Computed values

cubic CdBa2PoO6 (No. 225), Cl-on-O substitution, 1 in 24 | GGA-PBEsol (remark: doubtful) | substitution energy E_sub: 1.2 eV